Calculated properties

| Formula | Symmetry | Case | Method | Result |
|---|---|---|---|---|
| Ca2YGa3HfSi2O14 | C2 | - | HSE06 | theoretical band gap 5.81 eV |
| ordered InSb0.25As0.75 | Pmn2_1 | - | r2SCAN+rVV10 | bulk modulus 56 GPa |
| Hf4AuH4 | P-4m2 | no spin | r2SCAN | formation energy -0.49 eV per atom |
| Lu4Sc4GaAl7O24 | P-1 | (110) face | HSE06, as a correction to r2SCAN | electron affinity by HSE06 1.31 eV; ionisation energy by HSE06 8.12 eV |
| Mn4Rh3Te4 | P-43m | - | r2SCAN | magnetic moment 1.55 μB per atom |
| PbZrO3 | R3c | - | HSE06 | theoretical least direct gap 4.13 eV; theoretical band gap with spin-orbit coupling 3.85 eV |
| Mg2RuO4 | P4_122 | - | r2SCAN | bulk modulus 163 GPa |
| Be3WN4 | I-42m | - | r2SCAN | electronic permittivity by r2SCAN 5.92 |
| Ru5Rh7 | R3m | - | r2SCAN | shear modulus 161 GPa; Young's modulus 411 GPa |
| Sc2CoRu | Fm-3m | - | r2SCAN | volume 16.0 Å³ per atom |
| Sr4LaAsSe4 | I4/m | - | r2SCAN+rVV10 | bulk modulus 50 GPa |
| CoIrGe | Pnma | - | r2SCAN | shear modulus 69 GPa; Young's modulus 187 GPa |
| NaSr7Ir4Ta4O24 | P1 | (100) surface | r2SCAN | surface energy 1.36 J/m² |
| CsY2CuSe4 | Cmcm | - | r2SCAN+rVV10 | volume 26.9 Å³ per atom |
| K3Ta3Si2O13 | P-62m | - | HSE06 | magnetic moment 0.00 μB per atom |
| NbO(AsO4) | P4/n | - | HSE06 | theoretical least direct gap 5.35 eV; density 4.55 g/cm³; energy above competing phases 16 meV/atom |